Simulation summary

| formula | functional | remark | reaction enthalpy at 298 K [eV] |
|---|---|---|---|
| the reaction [RuF5]2(g) + 14 SiH2Cl2(g) → Ru2Si3(s) + 5 SiCl2F2(g) + 6 SiHCl3(g) + 11 H2(g) | ωB97M(2) with measured sublimation enthalpies and rev-vdW-DF2's formation energy of the solid | the same calculation in ωB97M-V missed its lab check | -26.07 |